We ran optB88-vdW on WMoTe4 (space group P2_1/m, No. 11) (+2.4% equibiaxial strain in (001), other strain components zero) and found that its DOS within ~0.4 eV of EF is 0.354 states/eV per atom.
When CuMnSb (space group I-4m2, No. 119) (uniaxially strained by +2% along [001]) is calculated with rSCAN, the DOS within ~0.4 eV of EF is 0.194 states/eV per atom and the largest local spin magnetic moment μ_spin is 4.154 μ_B. Experiment gives unstrained CuMnSb (cubic, F-43m) an ordered moment of 3.9 μB (for Mn, 4.2 K).
We ran PBEsol on Ti2CrN3 (space group C2/m) and found that its DOS within ~0.4 eV of EF is 0.460 states/eV per atom, its spin polarization P close to the Fermi level is -7.56 % and its largest local spin magnetic moment μ_spin is 1.502 μ_B.
When Hf2ZrNbO8 (space group P-4m2, No. 115) (+1.5% uniaxial deformation along [110], cell otherwise fixed) is calculated with PBE (remark: doubtful: the average over energy may be far from the value at the Fermi level itself, and can even change the other way), the DOS within ~0.4 eV of EF is 0.259 states/eV per atom.